DFT results

Formula & System & Functional & Remark & Result \\
\hline
otherwise uncovered (10-10) surface of In0.25Ga0.75N & reaction Mg(C5H5)2(g) + NH2* → NH(MgC5H5)* + C5H6(g) (exchange with a surface group; the two bonds swap partners) at a surface Ga atom, a neighbouring N bears H, 1.39 nm² cell & RPBE//r2SCAN+rVV10 & not checked against measurements; one random arrangement of the alloy & E_rxn (separated products vs. separated reactants) 0.12 eV; energy of the adsorbed products relative to the separated reactants, before desorption 0.30 eV; ΔE_des of the gaseous product -0.17 eV \\
reaction TiCl2* + H* → TiCl* + HCl* on Si-terminated C54-TiSi2(111) & - & r2SCAN+rVV10//rev-vdW-DF2 & this method puts whole depositions too far uphill & ΔrE for separately adsorbed species 1.30 eV \\
ligand detachment step on Al3Ta(110) with Al termination (Ta(CH3C(CH2)CH3)I4* → TaI4* + CH3C(CH2)CH3*) & - & rev-vdW-DF2 & this method puts whole depositions too far uphill & ΔrE for separately adsorbed species -1.12 eV \\
SiH3N(CH3)2* dissociation into N(CH3)2* and SiH3* on Mo(110) & - & RPBE//rev-vdW-DF2 & not checked against measurements & ΔrE for separately adsorbed species -0.17 eV \\
amorphous TiO2 with 4.1 OH groups per square nanometer and the Mo(CO)5 adsorbate left when Mo(CO)6 reacts and CO leaves & reaction Mo(CO)5* + H2 → Mo(CO)4(H2)* + CO, 1.46 nm² cell & r2SCAN+rVV10 & not checked against measurements; one patch of a glass that a learned potential made & adsorbed-product state energy with respect to the isolated reactants 0.73 eV; reaction energy including product desorption, relative to the separated reactants 0.92 eV; gaseous product desorption energy 0.19 eV \\
dissociation of adsorbed cyclo[CCH(O)CH2CH2CCHCH2CH2] into cyclo[CCH(O)CH2CH2CCHCH2CH]* and H* on Rh(111) & - & RPBE//rev-vdW-DF2 & not checked against measurements & ΔrE for separately adsorbed species -0.32 eV \\
otherwise H-terminated 4H-SiC(0001) & reaction SiH3* + H* → SiH2* + H2(g) (elimination from an adsorbed fragment; the group's H leaves with the other site's H, and its Si atom bonds to that site) at two neighbouring top atoms (Si-SiH3 and Si-H), 0.98 nm² cell & HSE06-D3(BJ)//r2SCAN+rVV10 with a ωB97M-V cluster correction & not checked against measurements & ΔE_rxn (to separated products) 1.65 eV; reaction energy (to the adsorbed products, before desorption) 1.60 eV; energy required to desorb the gaseous product 0.05 eV \\
bare amorphous InGaZnO4 & etch step (*Cl)(*O)2ZnCl → the surface without it + ZnCl2(g) (ZnCl2 leaving; once the site has reacted with 2 HCl), 1.16 nm² cell & RPBE//r2SCAN+rVV10 & not checked against measurements; one patch of a glass that a learned potential made; other bonds change too & E_rxn to the isolated products 0.36 eV \\
the reaction IrH(PF3)4* + H* → Ir(PF3)4* + H2* on Si-terminated IrSi(011) (axes b < a < c) & - & RPBE//rev-vdW-DF2 & this method puts whole depositions too far uphill & ΔrE for separately adsorbed species 0.67 eV \\
dried amorphous SiO2, with strained, exposed Si and 1.4 free OH per nm² & reaction SiH3Cl → SiH3* + Cl* (opening one of the surface's Si-O bonds), 1.45 nm² cell & HSE06-D3(BJ)//r2SCAN+rVV10 & not checked against measurements; one patch of a glass that a learned potential made; the slab has a lower form & adsorbed-product state energy with respect to the isolated reactants -1.42 eV \\
the reaction cyclo[CH(SiH)CHCHCHCH]* → cyclo[CH(Si)CHCHCHCH]* + H* on Si-terminated PtSi(011) (axes b < a < c) & - & optB88-vdW//rev-vdW-DF2 & not checked against measurements & ΔrE for separately adsorbed species -0.14 eV \\
surface step AlH(CH3)2* + TiCl4* → AlH(CH3)2Cl* + TiCl3* on the aluminum-terminated (110) face of Al3Ti & - & RPBE//rev-vdW-DF2 & this method puts whole depositions too far uphill & ΔrE for separately adsorbed species 0.30 eV \\